Q: What does hybrid DFT (HSE06) give for SnPb5S3Te3 (#156)?
A: The a-axis lattice constant is 4.390 Å, the lattice parameter c is 21.52 Å, the ρ is 7.556 g/cm³, the average distance from each atom to its closest neighbor is 3.081 Å, the shortest Sn–neighbor distance in the first coordination shell is 2.950 Å and the longest Sn–X distance (X = first-shell neighbor) is 3.157 Å.

Task: estimate the PET-OMat-S (machine-learned potential) result for Tl2Zr (#141).
Answer: atomic volume 24.2 Å³/atom

Task: estimate the MACE-MPA-0 (machine-learned potential) result for trirutile Ta2ZnO6.
Answer: lowest optical phonon frequency at Γ (imaginary shown as negative) 41.16 cm-1

Q: What does optPBE-vdW give for GdMn2Si2 (I4/mmm) (+1.6% biaxial strain in the (001) plane, other dimensions held)?
A: The calculated band gap is 0.00 eV.